| formula | system | method | remark | Ta 4f7/2 CLS relative to the substrate component [eV] | ΔBE_initial(Ta 4f7/2) vs. substrate peak [eV] | final-state term of ΔE$_B$(Ta 4f7/2) relative to the substrate peak [eV] |
|---|---|---|---|---|---|---|
| bare θ-TaN(0001), ending in Ta | surface Ta atom (bonded to 3 N, and to Mo and Cl of the adsorbate; level with the adsorbate-free surface's top heavy atom) beside reacted MoO2Cl2 (split into ClMo (on Ta), 2 × O (on Ta) and Cl (on Ta)), coverage 1.12 per nm² | r2SCAN ΔSCF on r2SCAN+rVV10 geometries | its lab check passed, but had no case like this; the surface is metastable, as it has a lower form; other products may be lower | -1.03 | -0.74 | -0.29 |